Simulation summary

Compound	System	Functional	Remark	Result
adsorbed cyclo[C(C(C)(CH2))CHCHCCHCH] on the Ru(10-11) surface	-	rev-vdW-DF2	this method missed its lab check	E_form using CH4 gas and H2 gas as references 7.37 eV
CH3CH/Rh(111)	-	optB88-vdW//rev-vdW-DF2	the same calculation in rev-vdW-DF2 missed its lab check; some starts fell apart, so it may be short-lived	E_form using CH4 gas and H2 gas as references 1.18 eV
MoI2/Mo(111)	-	optB88-vdW//rev-vdW-DF2	the same calculation in rev-vdW-DF2 missed its lab check	formation energy w.r.t. Mo(s) + HI(g) + H2(g) -5.00 eV
fluorine-on-oxygen substitutional defect in InGaZnO4 (amorphous, low density, 5.24 g/cm³)	relative to half a molecule each of F2 and O2, electron chemical potential at the CBM, O site with original nearest neighbours Zn at 1.99, 2.00 Å and In at 2.05, 2.16 Å	HSE06 (relaxed in HSE06)	a learned potential made the glass; not checked against measurements; one site in one model; the ion has left its site, so it's more like an interstitial near a neutral vacancy	defect formation energy E^f[X^q] for q = -1 -0.13 eV
CN on Al-terminated Al3Ti(110)	-	rev-vdW-DF2	this method missed its lab check	formation energy (gas-phase references: CH4, NH3, H2) 1.99 eV
O adatom on Ir(111) already carrying 5.8 CH species/nm²	slab area 1.03 × 10⁻¹⁴ cm² per cell	RPBE//rev-vdW-DF2	the same calculation in rev-vdW-DF2 missed its lab check on clean surfaces	E_form using H2O gas and H2 gas as references 1.41 eV; change in adsorption energy relative to the clean surface (positive = weaker binding) 0.56 eV